Relaxed structures from a DFT study of interstitial Pd in Zn2SnO4 (P4122)

They can include metastable forms and reference structures, such as a clean host or a free molecule. Learned potentials proposed many of the starting structures, and made any amorphous part.

A periodic cell (O64PdSn16Zn32, charge +1, atomic moments summing to 1 μB), relaxed in r2SCAN with forces of up to 0.16 eV/Å left:
113
Lattice="6.133 6.133 -8.6148 6.133 -6.133 -8.6148 -6.133 6.133 -8.6148" pbc="T T T"
O 6.123 4.608 -23.659
O 4.572 3.208 -21.622
O 4.564 6.06 -21.592
Sn 3.063 4.685 -21.5
Zn 6.09 4.694 -21.464
O 7.719 3.215 -21.443
Sn 7.576 3.105 -19.377
O 2.951 4.521 -19.444
O 6.214 4.615 -19.426
O 2.903 1.515 -19.298
O 6.19 1.62 -19.324
O 9.069 1.624 -19.293
O 2.934 7.687 -19.316
Zn 4.602 4.562 -18.297
O 1.57 8.951 -17.353
O 7.706 0.092 -17.263
Sn 3.121 1.405 -17.257
O 1.614 2.883 -17.291
O 7.708 2.968 -17.318
O 1.575 6.143 -17.287
O 4.613 0.044 -17.226
O 10.658 0.078 -17.181
Zn 6.146 1.393 -17.236
Sn 9.187 1.481 -17.229
O 4.591 6.155 -17.155
Zn 0.008 7.472 -17.234
Sn 3.089 7.498 -17.249
O 4.58 2.937 -17.144
O 1.569 0.07 -16.971
Zn 1.644 10.468 -16.236
Zn 1.562 4.539 -16.125
O 3.475 1.414 -15.249
O -0.233 1.524 -15.228
O 9.293 1.634 -15.157
O 3.213 7.68 -15.17
Zn 4.888 -0.023 -15.094
Zn 10.649 0.024 -15.083
O 6.157 1.59 -15.13
Sn -1.449 3.111 -15.067
Sn 4.79 3.085 -15.075
Zn 4.765 6.133 -15.061
Zn -1.376 6.159 -15.069
O -0.038 7.726 -15.129
Sn -1.408 9.216 -15.08
O 9.344 -1.578 -14.971
O -0.062 4.588 -15.01
O 6.107 4.605 -15.02
Zn 1.133 0.245 -14.869
O 3.204 4.504 -14.937
Zn 7.712 1.557 -13.954
Zn 1.577 7.72 -13.996
Pd 2.233 2.115 -13.829
O 4.577 -2.946 -13.007
O 1.558 -0.125 -12.965
O 4.59 -0.081 -12.967
O -1.602 3.219 -12.998
O 4.588 3.256 -12.982
O -1.581 6.097 -12.963
O 4.603 6.112 -12.961
Sn 3.102 -1.458 -12.918
Zn 6.142 -1.406 -12.903
O 7.702 -0.079 -12.854
Sn -3.071 4.708 -12.91
Zn 6.141 4.77 -12.911
Zn -0.021 4.853 -12.873
O 7.725 -2.949 -12.814
O 7.704 3.22 -12.839
Sn 3.086 4.79 -12.85
O 1.588 6.162 -12.829
O 1.423 3.483 -12.639
Zn -1.528 1.567 -11.856
Zn 4.544 1.561 -11.862
Zn -1.547 7.694 -11.832
O 2.928 -1.528 -10.859
O 6.198 -1.592 -10.806
Zn 7.493 -0.013 -10.767
Zn 1.401 0.058 -10.793
Sn 7.559 3.034 -10.795
O -3.244 4.567 -10.825
O 2.951 4.611 -10.79
O 6.224 4.579 -10.776
O 6.213 -4.587 -10.687
Sn 7.582 -3.072 -10.74
O 0.067 1.597 -10.692
O 2.901 1.629 -10.684
O 6.177 1.551 -10.732
Sn 1.401 3.15 -10.652
O 0.035 4.647 -10.723
Zn 1.366 6.18 -10.74
Zn 4.569 -1.531 -9.688
Zn -1.589 4.547 -9.674
Zn 4.591 4.596 -9.668
Zn 6.072 -4.726 -8.662
O 1.588 0.081 -8.675
O 4.571 0.077 -8.558
Zn 0.007 1.35 -8.61
Sn 3.078 1.454 -8.615
O 1.587 2.945 -8.628
O 4.532 -3.156 -8.532
O -1.598 2.898 -8.532
O 4.572 2.945 -8.52
Zn 1.585 -1.525 -7.548
Zn 1.565 4.61 -7.533
O -0.045 1.553 -6.518
O 3.23 1.597 -6.54
Sn -1.423 3.036 -6.469
O 3.206 -1.538 -6.365
O -2.931 4.5 -6.38
O -0.042 4.535 -6.396
Zn 1.575 1.56 -5.398
O 1.566 -0.053 -4.262
Zn -1.553 1.577 -3.203
Zn 1.378 -0.003 -2.195

A periodic cell (O160PdSn40Zn80, charge +3, atomic moments summing to 1 μB), relaxed in r2SCAN with forces of up to 0.11 eV/Å left:
281
Lattice="6.133 12.266 -8.6148 6.133 12.266 8.6148 12.266 -6.133 -8.6148" pbc="T T T"
Zn 17.032 6.136 -15.081
O 18.343 7.707 -15.132
O 16.807 3.205 -13.007
O 16.832 6.084 -12.981
O 16.825 9.351 -13.015
Sn 15.343 4.714 -12.939
O 13.816 6.072 -12.884
O 13.86 9.362 -12.851
Zn 18.37 10.761 -12.88
Zn 16.856 7.698 -11.852
Sn 13.707 3.037 -10.852
O 15.171 4.542 -10.869
Zn 13.672 6.231 -10.867
O 15.214 10.725 -10.869
Zn 13.643 -0.026 -10.791
O 12.323 1.56 -10.768
O 12.325 7.756 -10.755
Sn 13.718 9.243 -10.783
O 12.328 10.724 -10.83
O 18.448 10.651 -10.787
O 15.197 1.58 -10.705
O 18.451 7.676 -10.701
O 15.216 7.754 -10.702
Sn 19.838 9.161 -10.745
Zn 19.77 12.19 -10.661
O 21.312 13.849 -10.674
O 12.361 4.566 -10.56
Zn 10.529 4.559 -9.728
Zn 16.821 4.582 -9.693
Zn 10.703 10.722 -9.71
Zn 16.832 10.703 -9.67
O 13.785 6.347 -8.791
O 13.827 0.074 -8.665
Zn 12.227 1.323 -8.733
Sn 15.359 1.404 -8.664
O 13.771 2.893 -8.734
Zn 12.256 7.677 -8.652
O 7.715 9.043 -8.699
O 13.868 9.114 -8.711
O 7.695 12.318 -8.669
O 13.837 12.333 -8.672
Zn 12.269 -4.763 -8.617
Zn 18.399 7.502 -8.605
Sn 9.209 7.554 -8.624
Sn 15.344 7.599 -8.623
O 10.696 12.317 -8.561
O 16.839 12.333 -8.564
O 19.966 12.321 -8.637
Zn 12.263 13.632 -8.617
Zn 18.398 13.632 -8.584
Sn 15.332 13.7 -8.606
Sn 21.481 13.685 -8.599
O 19.967 15.172 -8.649
O 10.7 0.063 -8.548
O 10.679 2.914 -8.525
Zn 12.87 4.759 -8.462
O 10.742 6.152 -8.539
O 16.805 6.184 -8.54
O 10.687 9.058 -8.535
O 16.833 9.063 -8.519
O 16.836 15.178 -8.531
Zn 13.833 -1.565 -7.528
Zn 7.644 4.578 -7.55
Zn 7.686 10.698 -7.546
Zn 13.827 10.736 -7.523
Zn 19.958 10.681 -7.515
Zn 19.96 16.858 -7.52
O 15.306 1.76 -6.568
O 12.247 4.489 -6.579
O 9.337 7.699 -6.552
O 9.339 -4.548 -6.542
Sn 10.835 -3.069 -6.474
Zn 10.823 -0.054 -6.497
O 9.34 1.542 -6.549
O 12.306 1.74 -6.472
Sn 10.698 3.075 -6.461
Pd 13.848 3.18 -6.532
Zn 17.035 6.165 -6.466
O 6.073 7.693 -6.517
O 12.196 7.689 -6.521
O 15.474 7.697 -6.548
O 18.344 7.705 -6.507
Sn 4.704 9.198 -6.462
Sn 10.824 9.206 -6.453
Sn 16.968 9.202 -6.45
Zn 10.879 12.251 -6.462
Zn 17.014 12.259 -6.455
O 9.336 13.835 -6.544
O 12.208 13.807 -6.521
O 15.476 13.845 -6.536
O 18.332 13.827 -6.497
O 21.61 13.839 -6.535
Sn 10.838 15.302 -6.458
Sn 16.966 15.33 -6.457
Zn 17.014 18.406 -6.46
O 9.337 -1.573 -6.389
O 12.2 -1.538 -6.408
O 6.072 4.559 -6.393
O 9.328 4.597 -6.372
Zn 10.842 6.193 -6.426
O 6.073 10.698 -6.407
O 9.327 10.674 -6.375
O 12.205 10.691 -6.404
O 15.472 10.686 -6.373
O 18.339 10.702 -6.398
O 12.22 16.797 -6.395
O 15.474 16.817 -6.383
O 18.328 16.84 -6.424
O 21.607 16.824 -6.381
O 15.401 4.478 -6.325
Zn 7.651 1.561 -5.366
Zn 7.679 7.701 -5.384
Zn 13.826 7.673 -5.397
Zn 7.694 13.798 -5.388
Zn 13.821 13.807 -5.393
Zn 19.96 13.806 -5.404
Zn 19.953 19.989 -5.398
Zn 13.345 1.383 -4.822
O 10.739 -0.022 -4.411
O 4.561 3.208 -4.38
O 10.713 3.241 -4.406
O 16.807 3.198 -4.374
O 4.565 6.074 -4.359
O 10.701 6.078 -4.374
O 16.842 6.089 -4.382
O 10.674 9.327 -4.389
O 16.818 9.339 -4.384
O 10.69 12.189 -4.363
O 16.826 12.196 -4.359
O 10.708 15.437 -4.385
O 16.845 15.501 -4.373
Zn 18.395 17.037 -4.357
O 10.666 18.333 -4.378
Zn 6.131 -1.369 -4.311
Sn 9.207 -1.408 -4.318
O 7.709 -0.044 -4.254
Sn 9.176 4.724 -4.28
Zn 6.121 4.761 -4.297
Sn 9.186 10.822 -4.301
Sn 15.323 10.825 -4.305
Zn 6.129 10.89 -4.305
Zn 12.26 10.882 -4.308
Zn 18.398 10.888 -4.307
O 19.97 12.21 -4.251
O 19.935 15.507 -4.263
Sn 9.223 16.895 -4.276
Zn 12.263 17.004 -4.303
Sn 15.315 16.963 -4.328
O 13.815 18.332 -4.261
O 16.838 18.319 -4.33
O 7.73 3.209 -4.22
O 13.779 3.225 -4.206
Sn 15.371 4.729 -4.235
Zn 12.216 4.802 -4.164
O 13.814 6.037 -4.25
O 7.688 6.087 -4.243
O 7.696 9.329 -4.217
O 13.842 9.319 -4.227
O 19.975 9.344 -4.215
O 7.69 12.196 -4.246
O 13.826 12.199 -4.249
O 7.72 15.423 -4.205
O 13.845 15.455 -4.231
O 13.796 -0.224 -4.116
Zn 4.6 7.693 -3.254
Zn 16.813 13.818 -3.271
Zn 4.57 1.555 -3.229
Zn 10.665 1.561 -3.205
Zn 10.685 7.72 -3.208
Zn 16.848 7.712 -3.224
Zn 10.693 13.786 -3.217
Zn 10.701 19.934 -3.216
Zn 16.839 19.973 -3.248
O 15.134 16.816 -2.261
Zn 7.511 0.015 -2.153
O 12.352 1.555 -2.171
O 15.189 4.544 -2.204
O 2.925 4.566 -2.226
O 6.189 4.574 -2.198
O 9.067 4.557 -2.225
Sn 13.689 9.189 -2.158
O 6.17 10.69 -2.203
O 9.048 10.674 -2.229
O 12.312 10.683 -2.211
O 15.184 10.682 -2.232
O 18.455 10.698 -2.199
Zn 13.621 12.244 -2.159
Sn 13.663 15.308 -2.17
O 9.073 16.778 -2.209
O 12.306 16.819 -2.213
Zn 13.617 18.391 -2.161
Sn 13.7 21.454 -2.153
O 2.926 1.577 -2.067
O 6.191 1.574 -2.101
O 9.06 1.59 -2.068
Sn 7.558 3.073 -2.142
Sn 13.699 3.075 -2.069
O 12.325 4.564 -2.145
Zn 7.5 6.137 -2.134
Zn 13.641 6.15 -2.119
O 6.174 7.694 -2.079
O 9.042 7.701 -2.062
O 12.313 7.688 -2.103
O 15.188 7.695 -2.073
O 18.456 7.697 -2.096
Sn 7.549 9.197 -2.146
Sn 19.832 9.194 -2.148
Zn 7.501 12.246 -2.144
O 9.059 13.812 -2.053
O 12.311 13.807 -2.088
O 15.193 13.848 -2.08
O 12.32 19.956 -2.098
O 15.199 19.958 -2.071
Zn 4.573 4.547 -1.071
Zn 10.697 10.704 -1.078
Zn 16.831 10.683 -1.094
Zn 10.708 16.816 -1.051
Zn 10.687 4.578 -1.026
Zn 16.872 4.568 -1.048
O 1.58 2.93 -0.077
O 7.716 2.928 -0.081
O 7.686 9.048 -0.069
O 13.837 9.05 -0.087
O 13.821 12.312 -0.057
O 7.713 15.177 -0.064
O 13.855 15.196 -0.089
O 13.85 18.443 -0.063
Sn 3.064 1.423 0.001
O 7.69 6.19 -0.037
O 13.828 6.194 -0.045
Zn 6.139 7.505 0.007
Zn 12.258 7.519 0.009
Sn 9.19 7.566 0.01
Sn 15.332 7.564 0.003
O 7.687 12.315 -0.045
Zn 12.249 13.632 0.008
Sn 9.196 13.681 0.016
Sn 15.302 13.68 -0.027
Zn 12.276 19.77 0.005
O 4.553 2.92 0.09
O 4.562 6.172 0.111
O 10.693 6.201 0.064
O 16.832 6.192 0.058
O 4.535 9.053 0.093
O 10.675 9.057 0.087
O 16.818 9.062 0.079
O 10.694 12.309 0.066
O 10.693 15.175 0.098
O 10.711 18.447 0.058
O 10.688 21.319 0.086
Zn 7.692 4.563 1.073
Zn 7.696 10.705 1.071
Zn 13.804 10.69 1.068
O 6.034 7.664 2.122
O 9.33 7.706 2.081
O 12.196 7.701 2.109
O 9.339 13.834 2.085
O 12.208 13.831 2.099
Zn 4.794 6.065 2.169
Sn 4.742 9.203 2.168
Sn 10.823 9.204 2.153
O 6.056 10.721 2.209
O 9.324 10.684 2.241
O 12.204 10.698 2.211
Zn 10.882 12.26 2.159
Sn 10.825 15.325 2.165
O 9.341 16.819 2.244
Zn 10.888 18.393 2.161
O 3.213 4.557 2.259
Zn 7.697 7.685 3.239
Zn 7.695 13.827 3.241
O 10.68 9.345 4.22
Sn 9.196 10.836 4.309
Zn 6.149 10.891 4.322
O 10.698 12.208 4.254
Sn 9.201 16.961 4.312
O 7.697 9.335 4.388
O 7.694 12.207 4.368
O 6.189 10.691 6.406
O 9.054 10.678 6.376
Zn 7.511 12.262 6.466

A periodic cell (O64PdSn16Zn32, charge +3, atomic moments summing to 1 μB), relaxed in r2SCAN with forces of up to 0.18 eV/Å left:
113
Lattice="6.133 6.133 -8.6148 6.133 -6.133 -8.6148 -6.133 6.133 -8.6148" pbc="T T T"
Zn 4.729 6.118 -23.709
O 4.512 3.187 -21.629
Zn 6.131 4.78 -21.602
O 4.539 6.085 -21.61
O 7.697 3.176 -21.521
Zn 4.572 7.678 -20.445
Sn 7.524 3.021 -19.46
O 2.909 4.56 -19.487
O 6.197 4.556 -19.536
O 6.156 1.546 -19.312
O 2.928 1.594 -19.259
O 9.068 1.609 -19.306
O 2.912 7.715 -19.292
Zn 4.658 4.56 -18.453
O 7.703 2.937 -17.363
O 1.56 0.113 -17.252
O 1.621 3.092 -17.318
O 1.593 6.177 -17.298
O 1.569 9.068 -17.306
O 4.574 0.08 -17.188
O 10.654 0.067 -17.182
Sn 3.087 1.437 -17.196
Zn 6.143 1.363 -17.232
Sn 9.157 1.433 -17.249
O 4.428 6.093 -17.172
Sn 3.082 7.647 -17.237
O 4.438 3.051 -17.095
Pd 0.105 4.6 -17.038
Zn 2.741 4.672 -16.678
Zn 7.686 4.548 -16.141
O 6.09 1.533 -15.156
O -0.1 1.584 -15.162
O 9.291 1.562 -15.179
O -0.082 7.674 -15.156
O 3.215 7.701 -15.175
Zn 4.748 -0.019 -15.104
O 3.223 1.587 -15.146
O -0.147 4.568 -15.058
Sn -1.446 9.19 -15.076
O -0.082 10.697 -15.055
Sn -1.526 3.018 -14.988
Sn 4.762 3.037 -14.99
O 6.115 4.555 -14.974
Zn 4.804 6.136 -14.987
Zn -1.454 6.175 -14.959
O 3.341 4.566 -14.9
Zn 1.538 1.598 -14.036
Zn 7.673 1.566 -13.986
Zn 1.55 7.636 -14.027
Zn 6.139 -1.372 -13.064
O 4.584 -2.898 -13.005
Sn 3.029 -1.44 -13.017
Sn 9.192 -1.433 -12.95
O 4.58 -0.103 -12.96
O -1.576 3.214 -12.958
O 7.664 -0.079 -12.874
O 1.556 -0.044 -12.942
O 4.567 3.189 -12.942
Sn -3.093 4.703 -12.882
Zn -0.002 4.728 -12.872
Sn 3.064 4.688 -12.871
Zn 6.126 4.776 -12.873
O -1.564 6.047 -12.928
O 1.548 6.049 -12.858
O 4.562 6.076 -12.917
O 7.635 -2.893 -12.85
O 1.554 3.207 -12.83
O 7.702 3.197 -12.818
Zn 4.568 1.528 -11.833
Zn -1.57 7.685 -11.843
O 2.793 -1.561 -10.968
Zn 7.545 0.065 -10.852
Sn 7.592 -3.101 -10.824
Zn 1.362 0.005 -10.83
Sn 1.42 3.037 -10.759
Sn 7.539 3.08 -10.764
O 0.051 4.539 -10.802
O 2.903 4.535 -10.819
O -3.231 4.562 -10.818
O 6.177 4.58 -10.779
Zn 1.352 6.103 -10.764
O 6.183 -4.533 -10.661
O 0.04 1.527 -10.686
O 2.926 1.53 -10.673
O 6.187 1.554 -10.683
O 6.215 -1.554 -10.478
Zn 4.229 -1.57 -9.83
Zn -1.56 4.583 -9.693
Zn 4.539 4.562 -9.684
O 1.584 0.016 -8.682
O 1.57 2.885 -8.698
O 1.554 6.18 -8.691
Zn 6.085 -4.822 -8.605
O 4.619 -0.032 -8.563
Zn 0 1.322 -8.611
Sn 3.049 1.414 -8.609
Zn 6.123 1.499 -8.612
O 4.562 -3.117 -8.501
O -1.542 2.911 -8.544
O 4.532 2.89 -8.531
Zn 1.564 4.55 -7.591
Zn -4.587 4.593 -7.543
O -0.053 1.54 -6.537
O 3.2 1.54 -6.547
Sn -1.422 3.05 -6.47
O -0.061 4.556 -6.473
O -2.912 4.548 -6.44
O 3.186 4.536 -6.393
O 3.173 -1.586 -6.333
Zn 1.55 1.535 -5.387
O 1.563 -0.031 -4.201
Zn -1.559 1.572 -3.226
Zn 1.363 -0.002 -2.113

A periodic cell (O64PdSn16Zn32, charge +3, atomic moments summing to 1 μB), relaxed in r2SCAN with forces of up to 0.29 eV/Å left:
113
Lattice="6.133 6.133 -8.6148 6.133 -6.133 -8.6148 -6.133 6.133 -8.6148" pbc="T T T"
Zn 4.745 6.125 -23.719
O 4.543 3.189 -21.629
Zn 6.141 4.782 -21.597
O 4.557 6.095 -21.625
O 7.705 3.184 -21.528
Zn 4.571 7.676 -20.452
Sn 7.518 3.026 -19.482
O 2.952 4.539 -19.504
O 6.184 4.559 -19.517
O 6.162 1.546 -19.3
O 2.946 1.569 -19.274
O 9.05 1.588 -19.31
O 2.913 7.696 -19.299
Zn 4.633 4.55 -18.411
O 7.785 3.002 -17.376
O 1.584 0.081 -17.264
O 7.685 0.059 -17.294
Sn 9.168 1.422 -17.256
O 1.609 3.048 -17.345
O 1.556 6.146 -17.31
O 1.582 9.057 -17.317
O 4.582 0.056 -17.175
O 10.68 0.084 -17.2
Sn 3.098 1.418 -17.211
Zn 6.133 1.359 -17.231
Pd 0.008 4.596 -17.218
O 4.457 6.104 -17.165
Sn 3.082 7.617 -17.243
O 4.48 3.006 -17.09
Zn 2.562 4.634 -16.583
Zn 7.642 4.551 -16.064
O 6.104 1.545 -15.165
O -0.074 1.582 -15.182
O 3.22 1.584 -15.155
O 9.317 1.573 -15.194
O -0.15 4.579 -15.199
O -0.066 7.694 -15.168
O 3.216 7.69 -15.182
Zn 4.768 -0.025 -15.088
Sn -1.426 9.209 -15.067
O -0.065 10.711 -15.056
Sn -1.487 3.021 -14.997
Sn 4.75 3.027 -14.98
O 6.088 4.557 -14.953
Zn 4.784 6.141 -14.991
Zn -1.425 6.187 -14.974
O 3.338 4.562 -14.899
Zn 7.692 1.55 -14
Zn 1.552 1.586 -14.033
Zn 1.561 7.648 -14.033
O 4.585 -2.918 -13.011
Sn 3.062 -1.445 -12.988
Zn 6.126 -1.396 -12.983
Sn 9.214 -1.433 -12.958
O 4.585 -0.087 -12.974
O -1.549 3.226 -12.972
O -1.554 6.045 -12.951
O 7.673 -2.905 -12.873
O 1.574 -0.051 -12.939
O 7.68 -0.087 -12.895
O 4.56 3.183 -12.935
Sn -3.088 4.7 -12.886
Zn 0.004 4.74 -12.879
Sn 3.068 4.687 -12.868
Zn 6.122 4.78 -12.869
O 1.547 6.048 -12.875
O 4.558 6.079 -12.913
O 1.545 3.215 -12.838
O 7.718 3.187 -12.834
Zn 4.568 1.516 -11.818
Zn -1.562 7.681 -11.849
O 2.793 -1.568 -10.955
Zn 1.35 0.013 -10.858
Zn 7.54 0.049 -10.873
Sn 7.618 -3.114 -10.85
Sn 1.407 3.044 -10.764
Sn 7.552 3.073 -10.782
O -3.215 4.549 -10.827
O 0.051 4.55 -10.807
O 2.901 4.539 -10.816
O 6.192 4.575 -10.792
Zn 1.361 6.106 -10.764
O 6.204 -4.554 -10.666
O 0.037 1.528 -10.681
O 2.913 1.557 -10.668
O 6.192 1.559 -10.676
O 6.277 -1.561 -10.625
Zn -1.555 4.569 -9.687
Zn 4.56 4.577 -9.701
Zn 3.625 -1.49 -9.308
O 1.657 -0.02 -8.685
O 1.544 2.911 -8.691
Zn 6.134 -4.831 -8.615
Zn -0.001 1.298 -8.616
Sn 3.038 1.489 -8.604
Zn 6.13 1.509 -8.615
O 4.544 -3.07 -8.503
O 4.565 0.029 -8.532
O -1.55 2.902 -8.544
O 4.545 2.925 -8.53
Zn 1.554 4.575 -7.551
Zn -4.565 4.579 -7.532
O -0.043 1.528 -6.551
O 3.209 1.571 -6.547
Sn -1.41 3.045 -6.469
O -2.904 4.538 -6.423
O -0.056 4.551 -6.435
O 3.209 4.554 -6.403
O 3.179 -1.594 -6.339
Zn 1.557 1.544 -5.394
O 1.57 -0.038 -4.222
Zn -1.552 1.582 -3.206
Zn 1.382 -0.013 -2.129

A periodic cell (O64PdSn16Zn32, charge +2, atomic moments summing to 2 μB), relaxed in r2SCAN:
113
Lattice="6.133 6.133 -8.6148 6.133 -6.133 -8.6148 -6.133 6.133 -8.6148" pbc="T T T"
Zn 4.742 6.106 -23.702
O 4.527 3.208 -21.578
Zn 6.144 4.787 -21.607
O 4.552 6.027 -21.584
O 7.667 3.253 -21.446
Zn 4.568 7.643 -20.44
O 2.799 4.58 -19.533
O 6.161 1.651 -19.351
Sn 7.68 3.058 -19.397
O 9.079 1.54 -19.317
O 2.976 1.65 -19.32
Pd 4.506 3.332 -19.272
O 6.279 4.577 -19.26
O 2.913 7.719 -19.298
Zn 5.563 4.783 -17.411
O 1.568 2.906 -17.347
O 7.735 2.907 -17.328
O 1.555 6.201 -17.275
O 1.54 9.066 -17.315
O 10.698 0.027 -17.18
O 4.551 0.073 -17.199
Zn 6.147 1.334 -17.19
Sn 3.024 1.405 -17.214
Sn 9.213 1.397 -17.23
Sn 3.031 7.597 -17.222
O 4.577 2.898 -17.131
O 4.591 6.351 -17.079
Zn 1.591 4.562 -16.193
Zn 1.534 10.695 -16.165
O 6.021 4.573 -15.351
O 9.337 1.549 -15.166
O 3.183 1.586 -15.161
Zn 4.733 0.01 -15.086
O -0.049 1.508 -15.147
O 6.059 1.574 -15.129
Sn -1.4 3.012 -15.084
O -0.026 4.51 -15.052
Zn -1.333 6.075 -15.134
O -0.087 7.687 -15.102
O 3.167 7.758 -15.143
Sn -1.458 9.18 -15.084
O 3.173 -1.538 -14.995
O 6.05 -1.533 -15.029
Sn 4.675 3.047 -15.033
O 3.212 4.553 -14.988
Zn 4.726 6.219 -15.01
O -0.083 10.675 -15.034
Zn 1.539 1.563 -14
Zn 7.683 1.564 -14.02
Zn 1.538 7.711 -13.997
O -1.551 5.938 -13.075
O 4.517 -2.904 -13.006
Sn 9.11 -1.4 -12.985
O 4.535 -0.017 -12.991
O -1.589 3.142 -13.017
O 4.589 3.248 -12.995
Zn 0.031 4.669 -12.966
O 4.579 6.069 -12.99
O 7.659 -2.929 -12.872
Sn 3.054 -1.397 -12.933
Zn 6.087 -1.345 -12.929
O 1.536 -0.044 -12.852
O 7.644 -0.025 -12.884
O 7.647 3.209 -12.864
Sn 3.051 4.718 -12.927
Zn 6.107 4.757 -12.854
O 1.548 6.09 -12.86
O 1.589 3.201 -12.845
Zn -1.491 7.456 -12.038
Zn 4.574 1.566 -11.827
O 2.948 -1.548 -10.857
O -3.223 4.559 -10.878
O 2.924 4.559 -10.862
Sn 7.48 -3.064 -10.802
O 6.142 -1.551 -10.84
Zn 7.491 0.004 -10.757
Zn 1.426 0.064 -10.794
Sn 1.429 3.082 -10.774
Sn 7.55 3.053 -10.768
O 0.05 4.585 -10.845
O 6.18 4.554 -10.807
Zn 1.378 6.122 -10.776
O 6.191 -4.612 -10.745
O 0.061 1.579 -10.706
O 2.921 1.588 -10.675
O 6.178 1.56 -10.708
Zn 4.577 -1.565 -9.676
Zn 4.561 4.542 -9.686
Zn -1.571 4.581 -9.711
O 1.525 0.049 -8.663
O 1.569 2.939 -8.7
O -4.581 6.167 -8.709
O 1.555 6.184 -8.698
Zn 6.12 -4.785 -8.635
O 4.541 0.048 -8.558
Sn 3.046 1.427 -8.602
Zn 6.116 1.376 -8.617
Zn -0.005 1.544 -8.593
O 4.559 -3.236 -8.545
O 4.54 2.904 -8.531
O -1.621 2.982 -8.526
Zn 1.735 -1.585 -7.537
Zn 1.524 4.576 -7.543
O -0.075 1.62 -6.492
O 3.191 1.564 -6.534
Sn -1.464 3.105 -6.46
O 3.253 -1.627 -6.385
O 3.186 4.538 -6.403
Zn 1.539 1.554 -5.385
Sn 3.047 -1.511 -4.33
O 1.563 -0.101 -4.289
Zn -1.547 1.572 -3.267
Zn 1.37 -0.033 -2.173

A periodic cell (O64PdSn16Zn32, charge +4), relaxed in HSE06 with forces of up to 0.13 eV/Å left:
113
Lattice="6.133 6.133 -8.6148 6.133 -6.133 -8.6148 -6.133 6.133 -8.6148" pbc="T T T"
Zn 4.714 6.13 -23.702
Zn 6.148 4.825 -21.633
O 4.541 6.042 -21.59
O 4.561 3.246 -21.397
O 7.688 3.27 -21.421
Zn 4.551 7.661 -20.435
O 6.058 1.756 -19.466
O 3.038 4.402 -19.475
Pd 4.519 3.08 -19.388
Sn 7.685 3.078 -19.389
O 9.036 1.544 -19.316
O 3.041 1.756 -19.306
O 6.061 4.403 -19.307
O 2.881 7.722 -19.283
Zn 5.428 4.817 -17.476
O 4.558 2.911 -17.378
O 7.69 2.885 -17.358
O 1.548 2.904 -17.342
O 1.522 6.251 -17.27
O 1.493 9.057 -17.312
O 10.667 0.04 -17.18
O 4.539 0.112 -17.192
Zn 6.146 1.326 -17.154
Sn 2.998 1.405 -17.231
Sn 9.195 1.409 -17.23
Sn 3.014 7.634 -17.221
O 4.567 6.409 -17.079
Zn 1.538 4.576 -16.201
Zn 1.529 10.707 -16.174
O 5.944 4.567 -15.456
O -0.087 1.526 -15.15
O 9.297 1.55 -15.182
O 3.186 1.643 -15.21
O 3.193 7.792 -15.162
Zn 4.715 0.024 -15.08
O 6.016 1.621 -15.137
Sn -1.453 3.015 -15.083
O -0.072 4.492 -15.064
Zn -1.385 6.037 -15.146
Sn -1.488 9.205 -15.126
O 3.163 -1.529 -14.984
O 6.046 -1.505 -15.017
Sn 4.644 3.081 -15.043
O 3.18 4.554 -15.005
Zn 4.748 6.251 -15.017
O -0.117 10.665 -15.032
O -0.192 7.72 -14.703
Zn 1.511 1.581 -14.015
Zn 7.661 1.58 -13.994
Zn 1.679 7.744 -13.991
O -1.566 5.878 -13.083
O 4.513 -2.885 -13.007
O 4.534 -0.019 -12.987
O -1.645 3.134 -13.03
O 4.558 3.277 -13.029
Zn -0.024 4.581 -12.952
Sn 3.014 4.734 -12.954
O 4.538 6.072 -13.006
Sn 3.062 -1.387 -12.934
Sn 9.133 -1.384 -12.936
Zn 6.099 -1.345 -12.921
O 7.627 3.229 -12.855
O 7.682 -2.883 -12.825
O 1.543 -0.043 -12.846
O 7.677 -0.03 -12.821
O 1.58 3.209 -12.843
Zn 6.068 4.761 -12.818
O 1.507 6.113 -12.836
Zn -0.711 7.471 -12.682
Zn 4.549 1.596 -11.862
O 2.904 -1.523 -10.85
O 2.925 4.543 -10.89
O -3.252 4.563 -10.883
O 6.206 -4.589 -10.753
Sn 7.495 -3.056 -10.776
O 6.207 -1.524 -10.8
Zn 1.445 0.095 -10.808
Zn 7.462 0.066 -10.757
O 6.164 1.604 -10.757
Sn 1.428 3.075 -10.776
Sn 7.549 3.077 -10.776
O 6.163 4.547 -10.796
O 0.071 4.578 -10.833
O 0.069 1.575 -10.717
O 2.923 1.607 -10.662
Zn 1.454 6.054 -10.742
Zn 4.583 -1.555 -9.667
Zn -1.581 4.625 -9.732
Zn 4.55 4.557 -9.689
O 1.504 0.039 -8.713
Zn 6.067 1.389 -8.738
O 1.581 2.943 -8.708
O -4.59 6.183 -8.733
O 1.544 6.196 -8.705
Zn 6.098 -4.767 -8.631
Sn 3.013 1.417 -8.598
Zn -0.025 1.574 -8.598
O 4.514 -3.227 -8.544
O 4.538 0.079 -8.544
O 4.558 2.874 -8.524
O -1.646 3.019 -8.52
Zn 1.681 -1.592 -7.558
Zn 1.511 4.572 -7.537
O 3.181 1.598 -6.547
O -0.073 1.663 -6.487
Sn -1.454 3.14 -6.467
O 3.194 -1.637 -6.389
O 3.187 4.509 -6.342
Zn 1.538 1.577 -5.35
Sn 3.015 -1.482 -4.33
O 1.523 -0.098 -4.281
Zn -1.551 1.575 -3.271
Zn 1.325 -0.047 -2.182
